Within HSE06, RbMg4PAs2 (space group P4/mmm) is found to have a calculated energy band gap of 1.9 eV.
Experiment gives ZrTiO4 (Pbcn) a formation enthalpy of -2024.1 kJ/mol (298 K). ZrTiO4 (space group R-3m) was studied in MACE-MPA-0 (machine-learned potential), where its formation energy equals -3.2 eV/atom.